Crystal  Case  Functional  Average La-O bond distance [angstrom]  Average La-C bond distance [angstrom]  Average distance between bridged La atoms [angstrom]  Shortest intermolecular C···H distance [angstrom]  Shortest intermolecular hydrogen–hydrogen contact distance [angstrom]  Shortest intermolecular carbon–carbon contact distance [angstrom]
solid La2(C5H4Me)4(OiPr)2  molecular crystal, space group P21/c, 2 formula units per primitive cell, hypothetical packing copied from the Y analogue  rev-vdW-DF2  2.370  2.832  3.786  2.56  2.18  3.57